crystal	symmetry	case	theory	remark	result
Si–Si bond cleavage by water in the Si cluster model Si(SiH3)F2-SiH3 in the aqueous phase	-	pure water, 4 explicit water molecules added, via the associative pathway	ωB97M-V/SMD//B3LYP-D4	this method missed its lab check	electronic energy of the reactant complex relative to the separated reactants -33.1 kJ/mol; electronic energy of the first transition state relative to the separated reactants (Si-O forms and H transfer) -9.4 kJ/mol; electronic energy of the intermediate relative to the separated reactants (adduct) -38.6 kJ/mol; electronic energy of the second transition state relative to the separated reactants (Si-Si breaks and H transfer) 18.2 kJ/mol; electronic energy of the product complex relative to the separated reactants -145.7 kJ/mol
elementary step CHCHCCC* → CHCHC* + C2* over Al/Cu-terminated η2-CuAl(001) with lattice axes ordered b < c < a	-	-	r2SCAN+rVV10//rev-vdW-DF2	the same calculation in rev-vdW-DF2 missed its lab check; the surface itself rearranges	activation barrier from the adsorbed reactant 1.56 eV
reaction MoCp2Cl2(g) + 10/3 N2O(g) → Mo(s) + 4/3 CpH(g) + 10/3 CO(g) + 10/3 N2(g) + 2 HCl(g)	-	-	ωB97M-V with measured sublimation enthalpies	this method missed its lab check	reaction enthalpy at 298 K -7.18 eV
interstitial H in amorphous In-Ta oxide (In:Ta = 5:1)	-	charge -1, as a hydroxyl whose O is bonded to In at 2.12 Å, In at 2.14 Å, with the next O 1.53 Å from H	DFT-r2SCAN	a learned potential made the glass; this method's wavenumbers just missed their lab check	harmonic O-H stretch wavenumber 2686 cm-1; O-H bond length 1.015 Å; Bader charge of H 0.62 e
C dangling bond (backed by three C) with added H near the interface of SiO2 on diamond(111)	-	0.9 Å into the diamond from interface 2	DFT-HSE06	one site in one model; a lower structure may be missing; not checked against measurements	passivation reaction energy (negative if exothermic) exchanging atoms with H2 molecules (Fermi level at mid-gap of diamond) -2.25 eV
amorphous Al2O3 with an unpassivated surface	-	ligand transfer O* + Hacnac → O-H* + acnac* (acnac = 4-iminopent-2-en-2-olate), which hands acnac to a top Al atom (originally bonded to 3 O), A = 1.11 nm² per surface cell	RPBE//r2SCAN+rVV10	not checked against measurements; one patch of a glass that a learned potential made	activation barrier (from the adsorbed state) -0.15 eV; transition-state energy (relative to the separated reactants) -0.95 eV; reverse barrier 0.37 eV; overall barrier (largest rise from any state to a later one) 0.00 eV
gas-phase dissociative electron attachment e⁻ + YH(tBu)2 → YH(tBu) + tBu⁻	-	-	PBE0-D3(BJ)//ωB97X-D3(BJ)	not checked against measurements	thermochemical threshold energy at 0 K 2.58 eV
HfO2	Pca21	La on Hf's site next to interstitial H, charge +1, spin 1/2, about C1 symmetry, nucleus: O with 3 Hf at 2.03 to 2.15 Å, 4.54 Å from the atom with the most spin	DFT-HSE06	a lower, rearranged state exists; the electron may be partly the host's own	net p spin on the atom (in its PAW sphere) 0.018 electrons